body-centered cubic Al
functional: DFT-PBE
density: 2.654 g/cm³
average nearest-neighbor distance: 2.799 Å
a: 3.232 Å
minimum nearest-neighbour distance for Al: 2.799 Å
measured: Al (Fm-3m): density = 2698 kg/m³ (293 K)

Ba₂InSbS₅ (Cmc2₁)
functional: DFT-PBEsol
density: 4.736 g/cm³
average nearest-neighbor distance: 2.644 Å
a: 4.124 Å
unit-cell parameter b: 18.12 Å
c lattice constant: 12.60 Å
avg. 1NN shell distance (S site): 2.625 Å